Computed values

1. Zn2TeO5 in Cmcm: evGW0 theoretical band gap E$_g$ 4.09 eV